Calculations on Li2Be(NH2)4 (space group I-42m) with HSE06 yield a calculated energy band gap of 4.71 eV.